With DFT-PBE, we obtain for SiSn (space group F-43m) a structural energy difference relative to the C222 form of -161.3 meV atom⁻¹.